First-principles data

According to r2SCAN meta-GGA, monoclinic double perovskite Sr2LuTaO6 has a computed bandgap energy of 4.22 eV.
At the r2SCAN meta-GGA level, C49 titanium disilicide shows an e-ph-limited resistivity at room temperature, minimised over current direction of 13.06 μΩ cm, a ratio of the resistivity along the least conductive direction to that along the most conductive of 2.86, an electrical resistivity due to phonon scattering at 77 K, calculated with Ziman's formula and the r2SCAN functional of 1.02 μΩ cm, a phonon-limited temperature coefficient of resistivity α (r2SCAN, 300 K) of 0.438 % per K, a r2SCAN Drude scattering time τ at room temperature of 26.0 fs and a ħω_p (r²SCAN) of 3.32 eV. Experimentally, TiSi2 (Fddd) has a plasma energy of 4.2 eV (optical).
According to r2SCAN meta-GGA, ThRuSi3 (space group I4mm) has a ħω_p (r²SCAN) of 3.73 eV, an electrical resistivity of a square nanowire 8 nm wide at room temperature (r2SCAN) of 38.3 μΩ cm, an electrical resistivity due to phonon scattering at 77 K, calculated with Ziman's formula and the r2SCAN functional of 3.55 μΩ cm, a phonon-limited temperature coefficient of resistivity α (r2SCAN, 300 K) of 0.386 % per K, a r2SCAN Drude scattering time τ at room temperature of 12.6 fs and a resistivity ratio of the least conductive to the most conductive direction at the r2SCAN level of 1.38.
At the HSE06 hybrid DFT level, ThZnAsN (space group P4/nmm) shows a volume per atom of 18.9 Å3/atom.